Computed values

[HSE06 ΔSCF] a-HfO2 on a-In2O3, Hf atom (bonded to 5 O at 1.90 to 2.14 Å; 5.7 Å into the amorphous HfO2 from the interface) in a stack (remark: atoms' shifts narrowly missed their lab check; one small model of the interface; the frozen core made Hf's shifts 21% too large in test molecules): core-level Hf 4f binding-energy shift (relative to the mean line inside the amorphous HfO2) = -0.25 eV
[PBEsol ΔSCF on HSE06+D3(BJ) geometries] amorphous HfO2 film on a monolayer of WS2, Hf atom (bonded to 6 O at 1.96 to 2.34 Å; 2.2 Å into the amorphous HfO2 from the interface) in a stack (remark: atoms' shifts narrowly missed their lab check; one small model of the interface; the frozen core made Hf's shifts 21% too large in test molecules): core-level Hf 4f binding-energy shift (relative to the mean line inside the amorphous HfO2) = -0.19 eV, initial-state part of the Hf 4f shift (relative to the mean line inside the amorphous HfO2) = -0.18 eV, final-state (screening) part of the Hf 4f shift (relative to the mean line inside the amorphous HfO2) = -0.01 eV
[PBEsol ΔSCF on r2SCAN geometries] monoclinic HfZrO4 (Pc, monoclinic), Sb on the Hf site, polar orthorhombic phase, Hf and Zr in alternate (001) planes, charge +1, atom: Hf with 7 O at 2.02 to 2.40 Å, 3.5 Å from the defect (remark: such values missed their lab check, which had only other elements; the frozen core may make Hf's shifts 10 to 20% too large): core-level Hf 4f binding-energy shift (relative to the perfect crystal) = 0.18 eV
[PBEsol ΔSCF on HSE06 geometries] a-HfO2 on a-SiO2, Hf atom (bonded to 6 O at 1.94 to 2.27 Å; 3.5 Å from the defect's centre; 1.2 Å into the amorphous HfO2 from the interface) at interstitial H (charge +1; 4.6 Å into the amorphous HfO2 from the interface) in a stack (remark: atoms' shifts narrowly missed their lab check; one small model of the interface; the frozen core made Hf's shifts 21% too large in test molecules): core-level Hf 4f binding-energy shift (relative to the mean line inside the amorphous HfO2 without the defect) = 0.50 eV, initial-state part of the Hf 4f shift (relative to the mean line inside the amorphous HfO2 without the defect) = 0.34 eV, final-state (screening) part of the Hf 4f shift (relative to the mean line inside the amorphous HfO2 without the defect) = 0.16 eV
[LAK ΔSCF on r2SCAN geometries] monoclinic HfO2(010) between TiN(001) electrodes with 7.5 more O per nm², Hf atom (bonded to 7 O at 2.01 to 2.23 Å; 3.4 Å from the defect's centre; 3.7 Å into the monoclinic HfO2(010) from the electrode's outer plane) at La on Hf's site (3.0 Å into the monoclinic HfO2(010) from the electrode's outer plane) in a stack (remark: atoms' shifts narrowly missed their lab check; one small model of the interface; includes a wider rearrangement of the stack; the shift's zero is unsure by a few tenths of an eV; the frozen core made Hf's shifts 21% too large in test molecules): core-level Hf 4f binding-energy shift (relative to the mean line 3 to 5.5 Å from the metal in the monoclinic HfO2(010) without the defect) = -0.83 eV
[LAK ΔSCF on r2SCAN geometries] Pt(111)/amorphous HfO2/Pt(111) stack, Hf atom (bonded to 6 O at 2.04 to 2.32 Å and 1 Pt at 3.44 Å; 3.3 Å into the amorphous HfO2 from the electrode's outer plane) in a stack (remark: atoms' shifts narrowly missed their lab check; one small model of the interface; the stack has a lower, rebuilt form; the shift's zero is unsure by a few tenths of an eV; the frozen core made Hf's shifts 21% too large in test molecules): core-level Hf 4f binding-energy shift (relative to the mean line 3 to 5.5 Å from the metal in the amorphous HfO2) = 0.06 eV
[HSE06 ΔSCF on r2SCAN geometries] monoclinic HfO2 (P21/c, monoclinic), native O interstitial complexed with a native O interstitial, charge -2, atom: Hf with 9 O at 2.06 to 2.74 Å, 2.1 Å from the defect (remark: such values missed their lab check, which had only other elements; the frozen core may make Hf's shifts 10 to 20% too large): core-level Hf 4f binding-energy shift (relative to the perfect crystal) = -0.67 eV
[PBEsol ΔSCF on HSE06 geometries] a-HfO2 on a-Al2O3, Hf atom (bonded to 6 O at 2.00 to 2.44 Å and 1 Hf at 3.60 Å; 1.9 Å from the defect's centre; 3.7 Å into the amorphous HfO2 from the interface) at an O vacancy (charge 0; 4.1 Å into the amorphous HfO2 from the interface) in a stack (remark: atoms' shifts narrowly missed their lab check; one small model of the interface; the frozen core made Hf's shifts 21% too large in test molecules): core-level Hf 4f binding-energy shift (relative to the mean line inside the amorphous HfO2 without the defect) = -0.63 eV, initial-state part of the Hf 4f shift (relative to the mean line inside the amorphous HfO2 without the defect) = -0.10 eV, final-state (screening) part of the Hf 4f shift (relative to the mean line inside the amorphous HfO2 without the defect) = -0.53 eV
[r2SCAN ΔSCF on HSE06 geometries] a-La2O3 on a-HfO2, Hf atom (bonded to 6 O at 2.02 to 2.35 Å; 5.0 Å into the amorphous HfO2 from the interface) in a stack (remark: atoms' shifts narrowly missed their lab check; one small model of the interface; the frozen core made Hf's shifts 21% too large in test molecules): core-level Hf 4f binding-energy shift (relative to the mean line inside the amorphous HfO2) = -0.28 eV
[HSE06 ΔSCF] o-Hf0.5Zr0.5O2(100) on a-Al2O3, Hf atom (bonded to 7 O at 2.07 to 2.29 Å; 1.0 Å into the orthorhombic Hf0.5Zr0.5O2 from the interface) in a stack (remark: atoms' shifts narrowly missed their lab check; one small model of the interface; the alloy is an ordered stand-in; the frozen core made Hf's shifts 21% too large in test molecules): core-level Hf 4f binding-energy shift (relative to the mean line inside the orthorhombic Hf0.5Zr0.5O2) = 0.21 eV
[PBEsol ΔSCF on r2SCAN geometries] alpha-quartz SiO2, Hf on the Si site complexed with B on the Si site, charge -1, atom: Hf with 4 O at 1.89 to 1.95 Å, part of the defect (remark: such values missed their lab check, which had only other elements; the frozen core may make Hf's shifts 10 to 20% too large): core-level Hf 4f binding-energy shift (relative to Hf on Si's site at charge 0) = -1.15 eV
[PBEsol ΔSCF on HSE06 geometries] o-Hf0.5Zr0.5O2(100) on a-SiO2, Hf atom (bonded to 7 O at 2.03 to 2.23 Å; 6.4 Å into the orthorhombic Hf0.5Zr0.5O2 from the interface) in a stack (remark: atoms' shifts narrowly missed their lab check; one small model of the interface; the alloy is an ordered stand-in; the frozen core made Hf's shifts 21% too large in test molecules): core-level Hf 4f binding-energy shift (relative to the mean line inside the orthorhombic Hf0.5Zr0.5O2) = 0.04 eV, initial-state part of the Hf 4f shift (relative to the mean line inside the orthorhombic Hf0.5Zr0.5O2) = 0.05 eV, final-state (screening) part of the Hf 4f shift (relative to the mean line inside the orthorhombic Hf0.5Zr0.5O2) = -0.01 eV